Simulation summary

LDA on r2SCAN+rVV10 geometries run on freestanding (110)-oriented monoclinic ZrO2 (P21/c) thin film with a thickness of 8 cation layers, 2 H2O adsorbed on each surface per 39 Å² cell (remark: not checked against measurements; sensitive to the arrangement of H) finished: absolute difference in E_vac between the top and bottom surfaces = 0.02 eV
PBEsol on r2SCAN+rVV10 geometries run on freestanding (-111)-oriented monoclinic HfO2 (P21/c) thin film with a thickness of 5 cation layers, 1 H2O adsorbed on each surface per 44 Å² cell (remark: not checked against measurements; sensitive to the arrangement of H) finished: absolute difference in E_vac between the top and bottom surfaces = 0.00 eV
r2SCAN on r2SCAN+rVV10 geometries run on t-Hf0.5Zr0.5O2 (100) slab in vacuum (P42/nmc, 8 cation layers), cations ordered in alternating Hf and Zr planes, 1 H2O added to each face of the 37 Å² surface cell, Miller indices for a 3.6 × 3.6 × 5.2 Å cell (remark: not checked against measurements; it may have no barrier to the lower form; sensitive to the arrangement of H; only metastable) finished: absolute difference in E_vac between the top and bottom surfaces = 1.05 eV